With r2SCAN meta-GGA, we obtain for Ir_Si in β-Sr2SiO4 (P21/c) (1 in 4) a total magnetic moment per cell of 3 μB.

Calculations on v_S⁰ (site 1 of 3) in La3VAlS7 (P63) (24-atom cell) with HSE06 hybrid DFT (remark: not the ground state) yield a computed largest gap near E_F of 1.907 eV, a computed E_gap (HOMO-LUMO) of 1.907 eV, a total magnetic moment per cell of 6 μB and a largest atomic spin magnetic moment of 2.516 μB.

Calculations on a neutral N vacancy (next to 1 Ge and 3 Zr) in Zr3Ge2SiN8 (Imm2) (28-atom cell) with DFT (PBEsol) (remark: doubtful: the moment doesn't fit the electron count, so bands are partly filled on this k-mesh) yield a total magnetic moment per cell of 0.580 μB and a largest atomic spin magnetic moment of 0.045 μB.

Calculations on NaZrS2(11-20) (R-3m) (7.2 Å film) with HSE06 hybrid DFT yield a work function φ of 3.48 eV.

Calculations on Sr_Ca (8-fold site) in Ca3Ir2Si4 (C2/m) (1 in 9) with r2SCAN meta-GGA yield an a-axis length of 11.15 Å, a unit-cell parameter b of 4.146 Å, a c-axis length of 8.041 Å, an avg. dopant–NN distance (8 neighbors) of 3.246 Å and a change in cell volume per atom of 1.116 %.

Calculations on PbGe4S2Te3 (Cm) with r2SCAN meta-GGA yield a computed E_gap of 0.56 eV.

With SevenNet-0 (machine-learned potential), we obtain for V_Se⁰ (site 3 of 5) in In7GaTe3Se5 (P3m1) (48-atom cell, from the pure elements) (remark: doubtful: it includes the strain energy of another functional's geometry) a defect formation energy of 1.80 eV.

With r2SCAN meta-GGA, we obtain for a neutral Se interstitial in MnCr2Se4 (P-1) (28-atom cell) (remark: doubtful) a total magnetic moment per cell of 0.295 μB and a largest atomic spin magnetic moment of 4.044 μB.

With rev-vdW-DF2, we obtain for an ultrathin sheet of Ga2TeSe (P3m1) (2 layers) (remark: doubtful) an ionization potential (IP) of 4.99 eV.

Calculations on As_Te in Cd2HgSeTe2 (C2) (1 in 8) with r2SCAN meta-GGA yield an a-axis length of 7.584 Å, a unit-cell parameter b of 4.462 Å, a c-axis length of 10.27 Å, an avg. dopant–NN distance (4 neighbors) of 2.659 Å and a change in cell volume per atom of -2.605 %.

Calculations on a neutral S vacancy (site 3 of 6) in a sheet of TaSn3S6Se2 (36-atom cell, from the pure elements) with HSE06 hybrid DFT (remark: doubtful: it includes the strain energy of another functional's geometry) yield a defect formation energy of 1.65 eV.

Calculations on Bi_Si in Pt5PbSi (P4/mmm) (1 in 4) with AM05 yield a D(E) averaged from about 0.4 eV below to about 0.4 eV above E_F of 0.270 states/eV per atom.

With MACE-MPA-0 (machine-learned potential), we obtain for antiperovskite Na3SeH a cell volume per atom of 18.7 Å^3/atom.

With PET-OMat-S (machine-learned potential), we obtain for TaMoNb4W10 (Amm2) a shear modulus (VRH average) of 93.30 GPa, a VRH-averaged elastic modulus E of 249.3 GPa, a maximum zone-centre vibrational frequency of the computational cell of 263.2 1/cm, an enthalpy of mixing ΔH_mix from the Cmcm end members TaNb2W5 and MoNb2W5 of -0.853 meV per atom, a Hill-averaged Poisson ratio of 0.336 and a longitudinal acoustic velocity (polycrystalline average) of 4.946 km s⁻¹.

With PBEsol+D3, we obtain for P_Se (site 2 of 5) in Ga4Al4Te3Se5 (P3m1) (1 in 20) (remark: doubtful: the moment doesn't fit the electron count, so bands are partly filled on this k-mesh) a total magnetic moment per cell of 0.602 μB and a largest atomic spin magnetic moment of 0.135 μB.

Calculations on Fe_Ru in Ca2RuNiGe2 (P-4m2) (1 in 4) with r2SCAN meta-GGA yield a D(E) averaged from about 0.4 eV below to about 0.4 eV above E_F of 0.581 states/eV per atom, a spin polarisation near the Fermi level of -0.16 %, a total magnetic moment per cell of 2.568 μB and a largest atomic spin magnetic moment of 2.655 μB.

With PET-OMat-S (machine-learned potential), we obtain for ScZr2In3 (Cmmm) a lowest zone-center optical phonon frequency (negative if imaginary) of 102.9 1/cm.

With rMS-RPBEl, we obtain for Sb_Te (site 2 of 2) in Cd3Zn3S4Te2 (P3m1) (1 in 8) (remark: doubtful: the moment doesn't fit the electron count, so bands are partly filled on this k-mesh) a total magnetic moment per cell of 0.556 μB and a largest atomic spin magnetic moment of 0.120 μB.

With r2SCAN meta-GGA, we obtain for Ga_Zn in Ca2Rh3Zn (R-3m) (1 in 4) a D(E) averaged from about 0.4 eV below to about 0.4 eV above E_F of 0.734 states/eV per atom.

Calculations on the (010) surface of Pt5AgZn6 (Cmmm) (6.0 Å film) with r2SCAN+SOC (remark: doubtful) yield a work function φ of 4.80 eV.

Calculations on BaCaAg2As2 (P-3m1) with r2SCAN-L yield a computed E_gap (HOMO-LUMO) of 0.175 eV.

Calculations on Ir_Co in Ba2CoZnN (P4/mmm) (1 in 6) with r2SCAN meta-GGA yield a ΔE_sub of -1.03 eV.

With AM05, we obtain for Pd9Sn2Pb (P-3m1) a ΔH_f of -0.43 eV/atom.

With r2SCAN meta-GGA, we obtain for NiCuAl2(11-20) (R3m) (4.1 Å film) an average nearest-neighbour interatomic distance of 2.422 Å, a slab thickness between the outermost nuclei of 2.940 Å and a smallest interatomic separation of 2.328 Å.

With HSE06 hybrid DFT, we obtain for B2NP(110) (Pmc21) (5.0 Å film) a computed E_g^dir of 3.221 eV.

With HSE06 hybrid DFT, we obtain for Ga4AsSb3 (P-4m2) a computed largest gap near E_F of 0.684 eV and a computed E_gap (HOMO-LUMO) of 0.684 eV. When GaAs0.25Sb0.75 (alloy, F-43m) is measured, the band gap is 0.68 eV (polycrystal, 300 K, optical).

With r2SCAN+SOC, we obtain for NbWMo4(010) (Cmm2) (4.5 Å film) a D(E) averaged from about 0.2 eV below to about 0.2 eV above E_F of 0.949 states/eV per atom.

With DFT (PBEsol), we obtain for Ni_i⁰ in MnNi5P (P4/mmm) (28-atom cell) a D(E) averaged from about 0.4 eV below to about 0.4 eV above E_F of 0.654 states/eV per atom, a spin polarisation near the Fermi level of 32.52 %, a total magnetic moment per cell of 16.36 μB and a largest atomic spin magnetic moment of 3.418 μB.

Calculations on BeZn2STe2 (P63mc) with DFT (PBEsol) yield an effective mass of electrons of 0.16 mₑ.

With optB86b-vdW, we obtain for MgCu2Se2(11-20) (R-3m) (15.7 Å film) (remark: doubtful: it includes the strain energy of another functional's geometry) a surface energy per unit area of 0.65 J m⁻².

With optB88-vdW, we obtain for a (110) film of NbWMo (about 8 Å thick ({10-10} on the underlying hexagonal axes), with Al for the outermost W) a work function φ of 4.20 eV.

With DFT (PBEsol), we obtain for Y4TeSSe4 (Cm) an effective mass of electrons of 0.35 mₑ.